{"formula": "monoclinic Zn4SnSi3P8", "sg": "C2", "xc": "GGA-PBEsol", "remark": "doubtful", "mean electron effective mass [electron masses]": 0.43}
{"formula": "Be2ZnHgS4", "sg": "Pm", "xc": "v2-sregTM", "mean electron effective mass [electron masses]": 0.30}
{"formula": "monoclinic Sr4MgZnAs4", "sg": "Cm", "xc": "r2SCAN meta-GGA", "mean electron effective mass [electron masses]": 0.17}
{"formula": "rhombohedral BaSb2B2O7", "sg": "R32", "xc": "GGA-PBEsol", "mean electron effective mass [electron masses]": 0.63}
{"formula": "CdSnAt4", "sg": "P21/m", "xc": "HSE06 hybrid DFT", "mean electron effective mass [electron masses]": 0.27}
{"formula": "ZnSiSbAs", "sg": "I212121", "xc": "r2SCAN meta-GGA", "mean electron effective mass [electron masses]": 0.09}
{"formula": "monoclinic RhTeBr", "sg": "C2/m", "case": "nanosheet, 3-layer slab", "xc": "HISS+SOC", "mean electron effective mass [electron masses]": 0.36}
{"formula": "orthorhombic CdZn3STe3", "sg": "Amm2", "xc": "BEEF-vdW", "mean electron effective mass [electron masses]": 0.08}
{"formula": "orthorhombic CsRbCdSnTe4", "sg": "I222", "xc": "r2SCAN meta-GGA", "mean electron effective mass [electron masses]": 0.39}
{"formula": "tetragonal YScIn2N4", "sg": "I-4m2", "xc": "r2SCAN meta-GGA", "mean electron effective mass [electron masses]": 0.21}
{"formula": "hexagonal TiO2", "sg": "P63/mmc", "xc": "HSE06 hybrid DFT", "mean electron effective mass [electron masses]": 0.97, "expt.": "TiO2 (anatase, I41/amd): electron mass = 1 m_e (single crystal)"}
{"formula": "Yb2NbAsO8", "sg": "I-4m2", "xc": "r2SCAN meta-GGA", "mean electron effective mass [electron masses]": 0.69}